Q: What does HSE06 on r²SCAN geometries give for an O atom (bonded to 1 In and 2 Ga; 3.86 Å from the defect) at interstitial H (charge -1; as a hydroxyl; nearest metals In at 2.5 Å, Zn at 2.6 Å, In at 2.6 Å, Ga at 2.8 Å and Zn at 2.8 Å) in amorphous InGaZnO₄ quenched at 3 K/ps (remark: such values missed their lab check; a learned potential made the glass; it may ionize in a larger cell; metals trap two of the electrons, and in HSE06 such forms are almost never as stable as charge +1)?
A: The ¹⁷O C_Q is 4.08 MHz.